vdW-DF3-opt1 gives the (100) surface of Ti₂Mo₃Si₃ in Ibam (film 9.6 angstroms in thickness) a DOS near EF (about ±0.2 eV) of 0.960 states/eV per atom.
r2SCAN predicts that the (110) surface of Hf2PdCu in P4/mmm (6.9 Å film) has a DOS near EF (about ±0.2 eV) of 1.302 states/eV per atom.
r2SCAN gives AgZn₂Ga in P4/mmm a DOS near EF (about ±0.2 eV) of 0.265 states/eV per atom.
EV93 gives the (110) surface of Sc2RuBi in P4/mmm (6.9 Å film) (remark: doubtful) a DOS near EF (about ±0.2 eV) of 0.755 states/eV per atom.